Computed values

r²SCAN run on GdCuS₂(1 0 0) surface (#14), 12.5-Å-thick slab finished: IP = 4.72 eV
PET-MAD-S 1.6 (machine-learned potential) run on Ti₃W₅ (#12), neutral tungsten antisite on the titanium site (next to 8 Ti and 6 W), 24-atom supercell, W-rich conditions finished: E_form = -0.40 eV
r²SCAN run on TaW₂MoP₄ (#187) finished: density of states within about 0.2 eV of the Fermi energy = 0.391 states/eV per atom
r2SCAN+rVV10 run on ordered CoGe₀.₆₂₅Si₀.₃₇₅ (#146) finished: density of states within about 0.4 eV of the Fermi energy = 0.510 states/eV per atom
r²SCAN run on Hf₂Nb₃C₂N₃(1 0 0) surface (#12), 9.2-Å-thick slab finished: average nearest-neighbor distance = 2.096 angstrom, film thickness (nucleus to nucleus) = 7.978 angstrom, minimum atomic pair distance r_min = 1.946 angstrom
HSE06 run on Pb₃Sn₂S₂Se₃(112̄0) surface (#160), 4.2-Å-thick slab finished: EA = 3.10 eV
r2SCAN+rVV10 run on RbCrCl₃ (#15), neutral hydrogen interstitial, 40 atoms per supercell, pure elements as reference (remark: not the ground state; doubtful: it includes the strain energy of another functional's geometry) finished: E_form = 0.78 eV
PBEsol+D3(BJ) run on LiH2SeI (Pmma), neutral Li interstitial, 40-atom cell finished: M_tot per cell = 1 Bohr magnetons, max. atomic spin moment m_s = 0.161 Bohr magnetons
HSE06 run on ScAgTe₂(0 0 1) surface (#113), 13.7-Å-thick slab finished: average nearest-neighbor distance = 2.823 angstrom, film thickness (nucleus to nucleus) = 11.78 angstrom, minimum atomic pair distance r_min = 2.773 angstrom
LDA run on LiH₃NI (#4), neutral missing hydrogen atom (site 1 of 3), 24 atoms per supercell, pure elements as reference (remark: doubtful: it includes the strain energy of another functional's geometry) finished: E_form = 3.08 eV
r2SCAN+SOC run on Cd₃Zn₃STe₅ (#1), neutral zinc antisite on the cadmium site (site 1 of 3), 24 atoms per supercell, pure elements as reference (remark: doubtful: it includes the strain energy of another functional's geometry) finished: E_form = 0.03 eV
PBEsol run on AuZn₅ (#189), aluminum dopant on a zinc site (next to 3 Au and 9 Zn), dopant: Al, 20% finished: density of states within about 0.4 eV of the Fermi energy = 0.186 states/eV per atom
PBEsol run on Sr2Zn6Sn3 (P31m), neutral Sn vacancy, 33-atom cell, from the pure elements finished: E_form = 1.10 eV
HSE12s run on YIrSn(0 0 1) surface (#62), 15.9-Å-thick slab (remark: doubtful: it includes the strain energy of another functional's geometry) finished: surface energy = 1.51 J m-2
optB88-vdW run on Ir3Ga2Al (P4/mmm), (110) surface, 8.5 Å film finished: work function φ = 5.05 eV
r²SCAN run on SrScAg₂ (#123), gold dopant on a silver site, 1 of 16 replaced finished: length of lattice vector a = 3.592 angstrom, cell length c = 7.475 angstrom, average of the 5 shortest interatomic distances from the doping site = 2.893 angstrom, relative change in mean atomic volume = -0.319 %